{"compound": "orthorhombic InGa2Al2As5", "space_group": "No. 44", "method": "PET-OMAD-S (machine-learned potential)", "ΔHf [eV per atom]": -0.33}